Simulation summary

gallia (space group C2/m), β-Ga2O3 structure, b < c < a, β = 104°, uniaxial tensile stress along [101] by HSE06 on r2SCAN geometries (remark: the same calculation in r2SCAN missed its lab check) -> ideal tensile strength (estimated at r2SCAN's peak strain) 11.4 GPa
tungsten silicide (space group I4/mmm), C11b crystal, stretched in the [110] direction, cell otherwise free to relax by r²SCAN (remark: this method missed its lab check; in r2SCAN an instability sets in before the peak) -> ideal tensile strength (first peak of the true stress) 43.4 GPa, ratio of the ideal strength to the Young's modulus 0.090
ruthenium monoaluminide (space group Pm-3m), relaxed [111] tensile loading at a fixed hydrostatic pressure of 8 GPa, with the pressurized crystal as the stress and strain reference by RPBE (remark: not checked against measurements; in r2SCAN an instability sets in before the peak) -> ideal tensile strength (first peak of the true stress) 24.8 GPa, engineering tensile strain at the peak stress 17.5 %
Ge (space group Fd-3m), under a constant hydrostatic pressure of 4 GPa, in tension along [111], other stresses relaxed, stress and strain counted from the hydrostatic state by HSE06 on r2SCAN geometries (remark: not checked against measurements) -> ideal tensile strength (estimated at r2SCAN's peak strain) 19.0 GPa
a perfect crystal of bcc Mo, pulled normal to (310) at 0 K with the lateral lattice held and no shear, in its smallest cell, which allows no slip by RPBE (remark: not checked against measurements) -> ideal tensile strength (the highest normal stress) 37.4 GPa
LN (space group R3c), LiNbO3 structure, under uniaxial tensile stress along [0001] by GGA-PBEsol (remark: the same calculation in r2SCAN missed its lab check; in r2SCAN an instability sets in before the peak) -> ideal tensile strength (first peak of the true stress) 25.8 GPa
GaN (space group P63mc), ordered alloy with Al on 1 of 4 Ga sites, wurtzite structure, neutral Ga3AlN4 cell of symmetry P3m1, Al fills whole (0001) planes, in tension along [0001], other stresses relaxed by GGA-PBEsol (remark: not checked against measurements; earlier instabilities weren't tested) -> ideal tensile strength (first peak of the true stress) 35.3 GPa, engineering tensile strain at the peak stress 14.3 %, change in the ideal tensile strength from the pure host's 5.0 %
Si (space group Fd-3m), ordered alloy with B on 1 of 16 Si sites, neutral Si15B cell of symmetry F-43m, in tension along [111], other stresses relaxed by RPBE (remark: not checked against measurements; earlier instabilities weren't tested) -> ideal tensile strength (first peak of the true stress) 18.5 GPa, engineering tensile strain at the peak stress 15.9 %, change in the ideal tensile strength from the pure host's 0.6 %
aluminium nitride (space group P6_3mc), ordered Ga-for-Al substitution (1 per 6 Al sites), WZ structure, P31m Al5GaN6 cell, charge state q = 0, tension ∥ [0001], other σij = 0 by HSE06 on r2SCAN geometries (remark: not checked against measurements; earlier instabilities weren't tested) -> ideal tensile strength (estimated at r2SCAN's peak strain) 41.0 GPa
perfect crystal of fcc Cu, pulled normal to (111) at 0 K with the lateral lattice held and no shear, in its smallest cell, which allows no slip by r²SCAN (remark: not checked against measurements) -> ideal tensile strength (the highest normal stress) 24.8 GPa
cobalt metal (space group P6_3/mmc), relaxed [2-1-10] tensile loading at a fixed hydrostatic pressure of −2 GPa, stress and strain measured from equilibrium at that pressure by GGA-PBEsol (remark: not checked against measurements; the functionals may not fail in the same way) -> ideal tensile strength (first peak of the true stress) 12.8 GPa, engineering tensile strain at the peak stress 8.4 %
PtAl2 (space group Fm-3m), fluorite-type structure, in tension along [100], other stresses relaxed by RPBE (remark: the same calculation in r2SCAN missed its lab check; in r2SCAN an instability sets in before the peak) -> ideal tensile strength (first peak of the true stress) 32.5 GPa
cadmium(II) telluride (space group F-43m), under uniaxial tension along [100], all other stress components relaxed by r²SCAN (remark: this method missed its lab check; in r2SCAN an instability sets in before the peak) -> ideal tensile strength (first peak of the true stress) 13.4 GPa, ratio of the ideal strength to the Young's modulus 0.562
(10-12)[1-210] symmetric tilt grain boundary in hcp Ru, elongated perpendicular to the interface at 0 K, in-plane lattice constrained, 32-site bicrystal, least width 2.7 Å, interfaces separated by 13 Å, 450 eV cutoff by GGA-PBEsol (remark: not checked against measurements; usually a few % past an instability) -> ideal tensile strength (the highest normal stress) 40.6 GPa
moly disilicide (space group I4/mmm), C11b crystal, stretched in the [100] direction, cell otherwise free to relax by GGA-PBEsol (remark: the same calculation in r2SCAN missed its lab check; in r2SCAN an instability sets in before the peak) -> ideal tensile strength (first peak of the true stress) 36.6 GPa
TiN (space group Fm-3m), in tension along [211], other stresses relaxed by GGA-PBEsol (remark: the same calculation in r2SCAN missed its lab check) -> ideal tensile strength (first peak of the true stress) 43.4 GPa